DFT results

| formula | system | functional | Si–N distance to the leaving group [Å] | Si–O bond distance (new bond) [Å] | bond angle between the newly attached and departing groups [deg] |
|---|---|---|---|---|---|
| third intermediate in the aqueous cleavage of the Si-N bond of SiF3-N(SiH3)2 (a cluster model of silicon nitride) by acetic acid | 3 further explicit waters, etchant at 1 mol/L, associative path; at this point: adduct | B3LYP-D4/C-PCM | 1.975 | 1.637 | 89 |